a tungsten adatom on silver (111) (unreacted with the surface) was studied in GGA-PBEsol (remark: the same calculation in r2SCAN+rVV10 missed its lab check), where its E_bind vs. free atom (> 0 if bound) equals 2.74 eV.
anatase TiO2 with 1 Sr for Ti and 2 interstitial H in 8 formula units (lowest arrangement found, stress-free, space group P2) was studied in r2SCAN+rVV10 (remark: not checked against measurements), where its mean distance between titanium and its coordinating neighbours equals 1.931 Å, its shortest bond distance involving titanium equals 1.818 Å, its Ti-site ECoN equals 5.6, its largest deviation of Ti from its ideal lattice site equals 0.27 Å, its mean distance between strontium and its coordinating neighbours equals 2.468 Å and its shortest bond distance involving strontium equals 2.432 Å.
Within HSE06 + Boltzmann transport with a constant mean free path, B2 CuZn (r2SCAN structure) (remark: not checked against measurements) is found to have a transverse ordinary magnetoresistance Δρ/ρ0 (three-axis mean, B × mean free path = 100 T·nm) of 0.80 %, a transverse ordinary magnetoresistance Δρ/ρ0 (three-axis mean, B × mean free path = 1000 T·nm) of 14 %, an orbital Δρ∥/ρ0 averaged over three axes at Bℓ = 100 T·nm of 0.12 % and an orbital Δρ∥/ρ0 averaged over three axes at Bℓ = 1000 T·nm of 5.6 %.
the reaction AlH2F* → AlHF* + H* on Al-terminated γ-TiAl(110) was studied in harmonic transition-state theory on RPBE//rev-vdW-DF2 (remark: a bond is so stretched that an adsorbate may be little more than its pieces), where its decadic logarithm of the forward rate coefficient in s⁻¹ at 200 °C equals 12.1, its decadic logarithm of the forward rate coefficient in s⁻¹ at 300 °C equals 12.4 and its decadic logarithm of the forward rate coefficient in s⁻¹ at 400 °C equals 12.5.
O-vacancy defect near the interface of an amorphous HfO2 film on amorphous InGaZnO4 (0.5 Å into the amorphous InGaZnO4 from interface 2, total charge +1, reaction: H in the O vacancy → the vacancy + H on a nearby anion) was studied in HISS + transition-state theory with a kT/h prefactor (remark: one path at one site in one model; not checked against measurements), where its log10(kf/s⁻¹) with zero-point energy correction at 125 °C equals -7.8 and its log10(kf/s⁻¹) with zero-point energy correction at 400 °C equals 0.9.
Within LDA, monoclinic P21/c ZrO2 with 6.25% Si substitution on the cation sublattice and 1.56% uncompensated vacancies on the O sublattice (stress-free, one quasi-random Zr30Si2O63 cell) (remark: not checked against measurements) is found to have a smallest pseudocubic lattice constant of 5.087 Å, an intermediate pseudocubic lattice constant of 5.091 Å and a maximum pseudocubic lattice parameter of 5.287 Å.
Within ωB97M-V//r2SCAN+rVV10, the reaction GeH4(g) + Cl* → H* + GeH3Cl(g) (exchange with a surface group; the two bonds swap partners) at a surface Si atom on Cl-terminated Si(001)-(2×1) under −3.0% in-plane strain (2.22 nm² cell) (remark: not checked against measurements; includes a rearrangement after desorption) is found to have an energetic span δE, max(Ej − Ei) with state j after state i, desorption included of 1.82 eV.
Within r2SCAN on HSE06 geometries, the H_i–N_i pair in 4H-SiC [#186] (4H polytype, charge +1, spin 1/2, about Cs symmetry, nucleus: C with 4 Si at 1.85 to 1.91 Å, 3.73 Å from the atom with the most spin, mean of 2 alike) (remark: in a test radical the isotropic part was over 25% off the all-electron value) is found to have an isotropic HFCC for ¹³C of 18.7 MHz and a b(¹³C) (where A∥ = a + 2b) of 5.21 MHz.
An N atom (bonded to 2 H and N, and to Si of the surface; donating an H bond to N) of intact adsorbed N2H4 on Si3N4 (amorphous, 4.3 NH2 + 4.3 NH per nm²) (coverage 0.86 per nm²) was studied in PBEsol ΔSCF on r2SCAN+rVV10 geometries (remark: its lab check passed, but had no case like this; one small patch, and a learned potential made the glass; the surface is metastable, as it has a lower form), where its N 1s core-electron binding energy (CEBE) from the adsorbate-free substrate's vacuum level on a scale anchored to one measured line equals 404.89 eV and its N 1s core-level shift with respect to the substrate line equals 3.73 eV.
Within r2SCAN on r2SCAN+rVV10 geometries, a Hf atom (bonded to 4 N, and to 2 O of the surface) of intact adsorbed Hf(NMe2)4 on clean m-ZrO2(-111) (coverage 0.75 per nm²) is found to have a ground-state Bader charge of Hf of 2.48 e, a Hf Bader charge (core-hole state, incl. hole charge) of 2.52 e and a change in adsorbate Bader electron population from the ground state to the core-hole state (overestimates electron transfer) of 0.28.
Within harmonic transition-state theory on optB88-vdW//rev-vdW-DF2, the reaction SiHBr3* → SiBr3* + H* on Mo(321) (remark: the same calculation in rev-vdW-DF2 missed its lab check on barriers; it probably has a faster way to split; only an estimate, as no saddle converged; a reactant or product has no intact minimum) is found to have a log10 of the reverse rate constant in s⁻¹ at 300 °C, per site at unit coverages of -2.9.
Within r2SCAN-D4//PBE0-D3(BJ), gaseous NiCl2(py) (py: pyridine) is found to have an E(BS singlet) − E(triplet) of 44.4 kJ/mol.
Be on C's site in C [Fd-3m] (charge -2, no free-carrier scattering) was studied in r2SCAN + T-matrix and Boltzmann transport (remark: this method missed its lab check on dopants that give free carriers), where its lattice thermal conductivity (LTC) with 1 × 10^17 defects/cm^3 at T = 300 K equals 2340 W/(m K), its kL (300 K, defect conc. 1e18 cm⁻³) equals 2310 W/(m K), its kL (300 K, defect conc. 1e19 cm⁻³) equals 2090 W/(m K), its lattice thermal conductivity κL (300 K, 1e20 defects/cm³) equals 1340 W/(m K) and its 300 K lattice thermal conductivity at a defect density of 1E21 cm-3 equals 602 W/(m K).
A Zn atom (neighbours O at 1.98, 1.98, 2.01 and 2.09 Å; nearest metal Zn at 2.80 Å; 4.44 Å from the defect) at interstitial H (charge 0; as H on metal; nearest metals Zn at 1.7 Å, In at 2.2 Å, Zn at 2.5 Å, Ga at 2.8 Å and In at 3.1 Å) in low-density amorphous structure of InGaZnO4 at 5.24 grams per cubic centimetre was studied in HSE06 on r2SCAN geometries (remark: a learned potential made the glass; the structure isn't a minimum in HSE06; this form is never the stable one in HSE06), where its l = 0 component of the spin population in the atom's PAW augmentation sphere equals -0.001 electrons, its p-electron spin moment of the atom within its PAW sphere equals 0.003 electrons and its net spin of d character in the atom's projector augmented-wave sphere equals 0.005 electrons.
Within RPBE, the Lu_i defect in orthorhombic LuSi [#63] (remark: not checked against measurements; its lowest form is Lu on Si's site plus Si interstitial) is found to have a defect formation energy (effective), E_f^eff, for the on-stoichiometry crystal at 300 °C of 6.15 eV.
Within r2SCAN + spin-orbit coupling, Heusler MgNi2In [#225] (remark: not checked against measurements) is found to have a Sharvin conductance per unit area through the (001) plane of 0.952 ×10¹⁵ S/m², a Sharvin conductance per unit area through the (110) plane of 0.976 ×10¹⁵ S/m², a Sharvin conductance per unit area through the (111) plane of 1.02 ×10¹⁵ S/m² and a ballistic conductance per area, mean over all planes of 0.981 ×10¹⁵ S/m².